Computed values

Within r2SCAN+rVV10, C14H18O3 (space group P1) is found to have a stiffness coefficient c24 of -0.4 GPa, a stiffness coefficient c25 of 1.9 GPa, a stiffness coefficient c26 of -0.2 GPa, a stiffness coefficient c34 of -0.2 GPa, a stiffness coefficient c35 of 0.1 GPa and a stiffness coefficient c36 of 0.8 GPa.
double perovskite CaFeTi2O6 was studied in r2SCAN+U, where its EFG tensor eigenvalue Vzz for Ca equals 3.93 ×10²¹ V/m², its calcium electric field gradient (EFG) asymmetry parameter equals 0.42, its modulus of the calcium nuclear quadrupole coupling e²Qq/h equals 3.88 MHz, its highest Ca NQR frequency equals 0.816 MHz, its EFG tensor eigenvalue Vzz for Ti equals -2.47 ×10²¹ V/m² and its titanium electric field gradient (EFG) asymmetry parameter equals 0.58.
CsScUS5 (space group Cmcm) was studied in r2SCAN+rVV10 shifted to the HSE06 gap, where its RI (long-wavelength limit) equals 2.31, its electronic part of the relative permittivity (εel) equals 5.32, its real part of the complex refractive index at 589 nm equals 2.46, its Δn (long-wavelength limit) equals 0.183, its birefringence Δn at 589 nm equals 0.325 and its E_onset (direct absorption, α = 1/μm) equals 2.52 eV.
NaTlI2 (space group R-3m, rhombohedral) was studied in r2SCAN+rVV10, where its electron effective mass equals 0.48 m0.
antiperovskite La3AlN was studied in r2SCAN+rVV10, where its interband part of Im ε(ω) at a photon energy of 3 eV equals 7.3 and its interband part of Im ε(ω) at a photon energy of 5 eV equals 8.2.
Within r2SCAN, Nb2Pd6Pt (space group C2/m, monoclinic) is found to have an EFG tensor eigenvalue Vzz for Nb of 1.32 ×10²¹ V/m², a niobium electric field gradient (EFG) asymmetry parameter of 0.85, a modulus of the niobium nuclear quadrupole coupling e²Qq/h of 10.2 MHz and a highest Nb NQR frequency of 1.60 MHz.
Mg6PdZn5 (space group P2/m, monoclinic) was studied in r2SCAN, where its plasma frequency ωp equals 6.68 eV, its rms Fermi velocity ⟨v_F²⟩^(1/2) equals 10.4 ×10⁵ m/s, its figure of merit ρ0λ equals 12.1 ×10⁻¹⁶ Ω m², its minimum plasma frequency equals 6.01 eV, its maximum plasma frequency equals 7.10 eV and its product of bulk resistivity and mean free path (ρ0λ) along the optimal axis equals 10.9 ×10⁻¹⁶ Ω m².
Within r2SCAN, Ag2SnAsS4 (space group P1, triclinic) is found to have an EFG tensor eigenvalue Vzz for Sn of -7.94 ×10²¹ V/m², a tin electric field gradient (EFG) asymmetry parameter of 0.48, an EFG tensor eigenvalue Vzz for As of -13.0 ×10²¹ V/m², an arsenic electric field gradient (EFG) asymmetry parameter of 0.16, a modulus of the arsenic nuclear quadrupole coupling e²Qq/h of 97.9 MHz and a highest As NQR frequency of 49.2 MHz.